We ran PBEsol on a thin (10-10)-oriented layer of gallium phosphide (GaP) (~10 Å thick, outermost P replaced by N) and found that its mean NN distance is 2.127 Å, its thickness between the outermost atoms is 6.517 Å and its nearest-neighbor distance between a substituted site and the rest of the film is 1.834 Å.
We ran PBEsol on the (101) surface plane of Pb<sub>2</sub>Rh (I4/mcm) (6.6 Å thick layer) and found that its mean NN distance is 2.750 Å, its film thickness (nucleus to nucleus) is 5.008 Å and its shortest interatomic contact is 2.686 Å.
We ran PBE on the (001) surface plane of tetragonal tungsten disilicide (7.9 Å thick layer) and found that its mean NN distance is 2.564 Å, its film thickness (nucleus to nucleus) is 6.403 Å and its shortest interatomic contact is 2.564 Å.
We ran r²SCAN on the (100) surface plane of TaTiGe<sub>2</sub>Si<sub>2</sub> (C2) (4.3 Å thick layer) and found that its mean NN distance is 2.522 Å, its film thickness (nucleus to nucleus) is 2.515 Å and its shortest interatomic contact is 2.450 Å.
When a sheet of orthorhombic Ti$_2$N$_2$ClBr (#25) (1 ML) is calculated with PBE+D3(BJ), the mean NN distance is 2.175 Å, the thickness between the outermost atoms is 5.352 Å, the a is 3.299 Å and the b-axis lattice constant is 3.922 Å.
We ran PBE on the (110) surface plane of palladium (Pd) (4.2 Å thick layer) and found that its mean NN distance is 2.681 Å, its film thickness (nucleus to nucleus) is 2.646 Å and its shortest interatomic contact is 2.646 Å.
We ran PBE on the (11-20) surface of Nb2CN (R-3m) (6.3 Å film) and found that its mean NN distance is 2.097 Å, its film thickness (nucleus to nucleus) is 4.767 Å and its shortest interatomic contact is 2.051 Å.
We ran PBE on the (010) surface plane of NiCoGe<sub>2</sub> (Pmc2<sub>1</sub>) (11.9 Å thick layer) and found that its mean NN distance is 2.330 Å, its film thickness (nucleus to nucleus) is 10.49 Å and its shortest interatomic contact is 2.296 Å.
When the (10-10) surface plane of chromium gallium carbide MAX phase (P6<sub>3</sub>/mmc) (9.8 Å thick layer) is calculated with PBEsol, the mean NN distance is 2.092 Å, the film thickness (nucleus to nucleus) is 8.977 Å and the shortest interatomic contact is 1.918 Å.
We ran r²SCAN on the (010) surface plane of AlIn<sub>2</sub>PAs<sub>2</sub> (Imm2) (12.5 Å thick layer) and found that its mean NN distance is 2.491 Å, its film thickness (nucleus to nucleus) is 10.74 Å and its shortest interatomic contact is 2.435 Å.
We ran PBE on the (0001) surface plane of geikielite (magnesium titanate) (9.4 Å thick layer) and found that its mean NN distance is 1.862 Å, its film thickness (nucleus to nucleus) is 7.965 Å and its shortest interatomic contact is 1.754 Å.
We ran PBEsol on the (111) surface plane of fcc cobalt (4.0 Å thick layer) and found that its mean NN distance is 2.362 Å, its film thickness (nucleus to nucleus) is 1.890 Å and its shortest interatomic contact is 2.362 Å.
When the (11-20) surface plane of ordered In<sub>0.5</sub>Al<sub>0.5</sub>As<sub>0.5</sub>Sb<sub>0.5</sub> (P3m1) (4.3 Å thick layer) is calculated with PBEsol, the mean NN distance is 2.511 Å, the film thickness (nucleus to nucleus) is 2.811 Å and the shortest interatomic contact is 2.421 Å.
We ran PBE on the (110) surface plane of TlKI<sub>2</sub> (P4/mmm) (15.3 Å thick layer) and found that its mean NN distance is 3.622 Å, its film thickness (nucleus to nucleus) is 12.20 Å and its shortest interatomic contact is 3.494 Å.
When the (110) surface plane of gallium arsenide (GaAs) (22.4 Å thick layer) is calculated with PBE, the mean NN distance is 2.489 Å, the film thickness (nucleus to nucleus) is 20.88 Å and the shortest interatomic contact is 2.465 Å.
We ran PBEsol on the (110) surface of InGaAlP3 (C2221) (15.9 Å film) and found that its mean NN distance is 2.374 Å, its film thickness (nucleus to nucleus) is 15.24 Å and its shortest interatomic contact is 2.294 Å.
We ran PBEsol on the (100) surface of RhNiAs (P4/nmm) (8.9 Å film) and found that its mean NN distance is 2.348 Å, its film thickness (nucleus to nucleus) is 7.199 Å and its shortest interatomic contact is 2.315 Å.
We ran PBE on the (0001) surface plane of ruthenium (Ru) (6.4 Å thick layer) and found that its mean NN distance is 2.597 Å, its film thickness (nucleus to nucleus) is 4.138 Å and its shortest interatomic contact is 2.597 Å.
We ran r²SCAN on the (10-10) surface plane of w-boron nitride (P6<sub>3</sub>mc) (11.0 Å thick layer) and found that its mean NN distance is 1.508 Å, its film thickness (nucleus to nucleus) is 9.442 Å and its shortest interatomic contact is 1.388 Å.
We ran PBEsol on the (100) surface of Ta2W (Fmmm) (6.4 Å film) and found that its mean NN distance is 2.626 Å, its film thickness (nucleus to nucleus) is 4.688 Å and its shortest interatomic contact is 2.606 Å.
We ran PBE on the (001) surface of Th2S3-type Ti2O3 (Pnma) (8.2 Å film) and found that its mean NN distance is 1.953 Å, its film thickness (nucleus to nucleus) is 7.366 Å and its shortest interatomic contact is 1.847 Å.
When a thin (110)-oriented layer of indium arsenide (InAs) (~13 Å thick, outermost As replaced by N) is calculated with PBE, the mean NN distance is 2.434 Å, the thickness between the outermost atoms is 9.624 Å and the nearest-neighbor distance between a substituted site and the rest of the film is 2.144 Å.
We ran PBEsol on the (010) surface plane of bismuth selenide (Bi<sub>2</sub>Se<sub>3</sub>) (Pnma) (6.2 Å thick layer) and found that its mean NN distance is 2.680 Å, its film thickness (nucleus to nucleus) is 4.673 Å and its shortest interatomic contact is 2.611 Å.
We ran PBEsol on the (001) surface plane of MoSi2-type AlAu<sub>2</sub> (17.4 Å thick layer) and found that its mean NN distance is 2.717 Å, its film thickness (nucleus to nucleus) is 15.86 Å and its shortest interatomic contact is 2.674 Å.